DFT results

crystal, space group, case, functional, remark, result
"hydroxylated monoclinic HfO2(-111), with 2.3 terminal OH and 2.3 bridging OH per nm²", -, "C atom (bonded to H, 2 C and Mg; one of 5 alike) of intact adsorbed MgCp2, coverage 0.76 per nm²", r2SCAN ΔSCF on r2SCAN+rVV10 geometries, "its lab check passed, but had no case like this; partly dissociated, with a bond stretched by over 18%", BE(C 1s) relative to E_vac of the surface prior to adsorption (single-line experimental calibration) 288.50 eV
Ti3O, P-31c, r2SCAN structure, LAK + Boltzmann transport with a constant mean free path, the same calculation in r2SCAN missed its lab check; the mean Hall coefficient's sign depends on the scattering that is assumed; so anisotropic that a polycrystal's value can lie far from the mean, "low-field Hall coefficient R0 for H ∥ a at T = 295 K -2.47 ×10⁻¹⁰ m³/C; normal Hall coefficient at 295 K in a weak magnetic field parallel to c (negative for n-type conduction) 6.96 ×10⁻¹⁰ m³/C; low-field ordinary Hall constant at 295 K, averaged over field directions (positive if hole-like) 0.673 ×10⁻¹⁰ m³/C"
reaction NI(g) → N(g) + I(g), -, -, CCSD(T)//ωB97X-D3(BJ), not checked against measurements, ΔE_diss(0 K) 1.53 eV
the reaction Co(CO)(NO)* → Co(NO)* + CO* on Co(0001), -, -, harmonic transition-state theory on r2SCAN+rVV10//rev-vdW-DF2, the same calculation in rev-vdW-DF2 missed its lab check on barriers; a ligand is bound by another atom than usual, log10 of the forward rate constant in s⁻¹ at 200 °C 11.4; log10 of the forward rate constant in s⁻¹ at 300 °C 11.7; log10 of the forward rate constant in s⁻¹ at 400 °C 12.0; log10 of the reverse reaction rate per site in s⁻¹ at unit coverages and 300 °C 12.6